DFT results

Compound	Space group	Theory	Theoretical band-gap energy [eV]
SnGe3Te4	Cmc21, no. 36	r2SCAN+rVV10	0.15